Within PET-OMAD-S+D3(BJ) (machine-learned potential), Mg2Hg3Se3Te2 (R3m) (+1.5% biaxial strain in the (0001) plane) (remark: without LO-TO splitting) is found to have a highest-frequency Γ mode without LO–TO splitting of 306 cm^-1. orthorhombic Cd5MgS4Se2 (Pmm2, orthorhombic) was studied in GGA-PBEsol (remark: without LO-TO splitting), where its highest-frequency Γ mode without LO–TO splitting equals 333 cm^-1. Within r2SCAN meta-GGA, rhombohedral In3Ga3AlAs7 (R3m, rhombohedral) is found to have a ρ of 5.205 g/cm³, an average nearest-neighbor distance of 2.491 angstrom, an a-axis length of 4.141 angstrom, a c of 71.23 angstrom and an average distance from the As site to its 4 nearest neighbors of 2.540 angstrom. Within PBEsol+DMFT, cubic Co3Ge (Pm-3m, cubic) is found to have a maximum dynamically screened moment of a d shell in the paramagnetic state of 0.685 μ_B, a highest instantaneous on-site magnetic moment of the d electrons of 1.552 μ_B and a m*/m_band of 2.207. tetragonal Mo2IrRu5Al4 (I4/mmm, tetragonal) was studied in PET-OMAD-S (machine-learned potential), where its polycrystalline transverse sound velocity equals 3.366 km s⁻¹ and its θD^el equals 468.7 K. monoclinic Sc6As2PSe3 (C2/m, monoclinic) was studied in PET-OMat-S (machine-learned potential), where its volume equals 20.2 Å^3/atom. Within r2SCAN meta-GGA, AgMg2Ga (R3m) is found to have a heat of formation of -0.08 eV/atom. Within r2SCAN meta-GGA, MgHg3Te4 (P-43m) is found to have a max. Γ phonon freq. (computed cell) of 242.1 cm^-1. Within GGA-PBEsol, rhombohedral SrSbO3 (R-3, rhombohedral) is found to have a one-third of the trace of the high-frequency dielectric tensor of 6.166 and a static refractive index n(0) averaged over directions of 2.483. Within HSE06 hybrid DFT, orthorhombic ZrTiVN3 (Imm2, orthorhombic) is found to have a DOS within ~0.2 eV of EF of 0.383 states/eV per atom. monoclinic Ba2CaO3 (C2/c, monoclinic) (sheared by +3.6% between the [001] and [010] axes) was studied in HSE06 hybrid DFT, where its calculated energy band gap equals 4.51 eV. Within SCAN, orthorhombic W2SiGe3 (Amm2, orthorhombic) is found to have a heat of formation of -0.01 eV/atom. Within GGA-PBEsol, Co2GaGe (Fm-3m) is found to have a lowest optical-branch frequency at the BZ center (negative for an imaginary mode) of 188.1 cm^-1. TiMo5 (P-1) was studied in PBEsol+DMFT, where its maximum dynamically screened moment of a d shell in the paramagnetic state equals 0.099 μ_B, its highest instantaneous on-site magnetic moment of the d electrons equals 1.752 μ_B and its m*/m_band equals 1.104. Within GGA-PBEsol, tetragonal Gd2ScInO (P4/mmm, tetragonal) (remark: not the ground state) is found to have a B0 of 89 GPa. Within r²SCAN+D3(BJ), monoclinic Nb5W (C2/m, monoclinic) is found to have a volume of 17.3 Å^3/atom.